We ran LAK with a full core hole on r2SCAN geometries on an O atom (neighbours Ga at 1.87 Å (which has 4 O), In at 2.11 Å (4 O), In at 2.12 Å (5 O); 3.29 Å from the defect) at an O vacancy (charge 0; the missing O was bonded to 3 In and 1 Ga; nearest metals In at 1.6 Å, In at 2.2 Å, In at 2.5 Å, Ga at 2.6 Å and Zn at 3.4 Å) in underdense amorphous InGaZnO4 of density 4.75 g/cm³ (1 eV smearing, energy calibration from the experimental ZnO peak position) (remark: such values missed their lab check; a learned potential made the glass) and found that its O K-edge absorption onset at a cross section of 0.25 Mb is 531.38 eV, its centroid energy of the O K-edge absorption spectrum between 528 and 548 eV is 538.71 eV, its energy of the 1st of 3 peaks in the oxygen K-edge X-ray absorption spectrum is 534.0 eV, its O K-edge absorption peak energy (2nd of 3 peaks) is 538.5 eV and its energy of the 3rd of 3 peaks in the O K-edge XAS spectrum is 540.5 eV.